Compound; System; Theory; Remark; Transition level (+1/-1) below Ec [eV]; EC − ε(+1/-1) after any downhill hop in each charge state [eV]
substitutional H on an O site (H_O) in low-density amorphous InGaZnO₄ (5.24 g/cm³); mean over 4 sites with 1 In + 1 Ga + 1 Zn around the site; DFT-HSE06; "a learned potential made the glass; not checked against measurements; the RPA puts such levels lower in energy; some of its traps are shallow in r2SCAN, and may ionise in a larger cell"; -0.24; -0.48